Calculations on an N atom (in C10H24N3W; bonded to 2 C and W, and to Al of the surface) of reacted W(NtBu)2(NMe2)2 (split into C10H24N3W (on Al and N) and C2H6N (on Al)) on pristine AlN (10-10) facet (surface coverage 0.59 nm⁻²) with PBEsol ΔSCF on r²SCAN+rVV10 geometries (remark: not checked against measurements; other products may be lower) yield a core-level N 1s binding-energy shift (relative to N bonded to 2 C and W in gaseous W(NtBu)2(NMe2)2) of 0.62 eV.